DFT results

Within r2SCAN, BeTe (beryllium telluride) (F-43m, no. 216) ((111)[1-10] shear loading, all other σij = 0) is found to have a strain energy (at 21% shear strain) of 102.8 meV/atom, a strain energy (at 24.5% shear strain) of 135.8 meV/atom, a strain energy (at 28% shear strain) of 171.6 meV/atom, a strain energy (at 31.5% shear strain) of 209.6 meV/atom, a strain energy (at 35% shear strain) of 248.9 meV/atom and a strain energy (at 37.2% shear strain) of 273.2 meV/atom.
Within r2SCAN, BN (boron nitride) (P6_3mc, no. 186) (B4 structure, tensile axis ∥ [0001], uniaxial stress state) is found to have a strain energy (at 12.5% tensile strain) of 171.0 meV/atom.